compound; system; theory; remark; result
the reaction CH2C(C)C(C)CH2O* → CH2C(C)C(C)CH2* + O* on Ru(0001); -; optB88-vdW//rev-vdW-DF2; not checked against measurements; reaction energy at infinite separation of the adsorbed species -1.19 eV
dissociation of adsorbed CCHCHCHCCH2CH2CHO into adsorbed CCHCHCHCCH2CH2CO and H on Rh(111); -; RPBE//rev-vdW-DF2; not checked against measurements; reaction energy at infinite separation of the adsorbed species -0.75 eV
Mo(N(CH3)2)4(ad) → Mo(N(CH3)2)3(ad) + N(CH3)2(ad) on Mo3Si(110) (Si-terminated); -; optB88-vdW//rev-vdW-DF2; "this method puts whole depositions too far uphill; an adsorbed state has a lower form, perhaps behind a barrier"; reaction energy at infinite separation of the adsorbed species -3.08 eV
amorphous Al2O3 with 7.2 OH per nm²; "reaction [CH3S]* + Mo(CO)6 → [CH3S]Mo(CO)5* + CO at a full inhibitor layer of methanethiol (bound by MeSH + OH* → CH3S* + H2O; 4.5 per nm²), less one molecule per cell,, 1.11 nm² cell"; HSE06-D3(BJ)//r2SCAN+rVV10; "not checked against measurements; one patch of a glass that a learned potential made; the slab has a lower form"; "adsorbed-product state energy with respect to the isolated reactants -0.48 eV; energy of the separated products relative to the separated reactants -0.30 eV"
reaction Mo(N(CH3)2)3(NH)* + H* → Mo(N(CH3)2)2(NH)* + HN(CH3)2* on Mo/N-terminated β-Mo2N(001); -; rev-vdW-DF2; this method puts whole depositions too far uphill; reaction energy at infinite separation of the adsorbed species 0.16 eV
AlH2–N(CH3)2 bond cleavage in adsorbed AlH2(N(CH3)2), leaving AlH2* and N(CH3)2*, on the Al/Rh-terminated (110) surface of RhAl; -; optB88-vdW//rev-vdW-DF2; this method puts whole depositions too far uphill; reaction energy at infinite separation of the adsorbed species 0.65 eV
ScI2* → ScI* + I* on Al/Sc-terminated Al3Sc(111); -; RPBE//rev-vdW-DF2; this method puts whole depositions too far uphill; reaction energy at infinite separation of the adsorbed species 0.80 eV
MoSi2(112) surface reaction MoF6* → MoF5* + F* (tetragonal structure, Si-terminated slab, 16.9 at./nm² of preadsorbed Si); 1.24 nm² cell; r2SCAN+rVV10//rev-vdW-DF2; "this method puts whole depositions too far uphill; the layer rearranges into a lower form than its reference; the surface itself rearranges; an adsorbed state may be short-lived; a ligand has nearly left the adsorbed molecule; the layer has a lower arrangement that the search missed"; reaction energy at infinite separation of the adsorbed species -0.47 eV